First-principles data

When a P atom (bonded to 3 H, and to Ga of the surface) of intact adsorbed PH3 on bare In0.5Ga0.5As(110) (coverage 0.69 per nm²) is calculated with r2SCAN+rVV10 (remark: the alloy is an ordered stand-in), the interatomic distance between bonded P and H atoms is 1.41 Å, the interatomic distance of the P-Ga bond (adsorbate to substrate) is 2.49 Å and the vertical distance above the highest heavy atom of the adsorbate-free surface is 1.5 Å.